First-principles data

According to PBEsol on rescaled r²SCAN geometries, one additional F atom incorporated in an amorphous WSi2 matrix (averaged over cells, excluding ZPE) (remark: not checked against measurements; a cell of the glass isn't fully settled; a most stable site has a host atom moved to another place, and a lower one may have been missed; an unconverged hop may be higher; for H in metallic glasses such barriers are mostly above the measured ones; a learned potential made the glass) has an activation energy for diffusion of 2.18 eV.